First-principles data

HSE06 on r²SCAN geometries gives a Ga atom (bonded to 5 O; 3.43 Å from the defect) at interstitial H (charge +1; as a hydroxyl; nearest metals Ga at 2.3 Å, Ga at 2.8 Å, Ga at 2.9 Å, Zn at 2.9 Å and Ga at 3.1 Å) in a-GaZnO (Ga:Zn = 5:1) (remark: such values missed their lab check; a learned potential made the glass) a quadrupole coupling C_Q of ⁷¹Ga of 24.6 MHz.

DFT (r2SCAN) predicts that a Ga atom (bonded to 4 O; 1.89 Å from the defect) at an O vacancy (charge +2; the missing O was bonded to 3 Ga; nearest metals Ga at 1.9 Å, Ga at 1.9 Å, Ga at 2.1 Å, Ga at 3.2 Å and Zn at 3.5 Å) in a-GaZnO (Ga:Zn = 2:1) (remark: such values missed their lab check; a learned potential made the glass; includes a lasting rearrangement of the glass) has a quadrupole coupling C_Q of ⁷¹Ga of 12.4 MHz and a field-gradient asymmetry η of 0.51.

HSE06 on r²SCAN geometries gives a Ga atom (bonded to 4 O; to 5 O without the defect; 2.31 Å from the defect) at an O vacancy holding one H (charge +1; as H on metal; the missing O was bonded to 3 Ga; nearest metals Ga at 1.7 Å, Ga at 2.0 Å, Ga at 2.3 Å, Ga at 3.3 Å and In at 3.5 Å) in amorphous In-Ga oxide (In:Ga = 1:1) (remark: such values missed their lab check; a learned potential made the glass) a quadrupole coupling C_Q of ⁷¹Ga of -14.7 MHz.

DFT (r2SCAN) gives a Ga atom (bonded to 4 O; 3.78 Å from the defect) at interstitial H (charge -1; as a hydroxyl; nearest metals Ga at 2.4 Å, Ga at 2.5 Å, Ga at 2.5 Å, Ga at 2.7 Å and Ga at 2.8 Å) in a-InGaO (In:Ga = 1:5) (remark: such values missed their lab check; a learned potential made the glass; metals trap two of the electrons, and in HSE06 such forms are almost never as stable as charge +1) a quadrupole coupling C_Q of ⁷¹Ga of 25.7 MHz and a field-gradient asymmetry η of 0.41.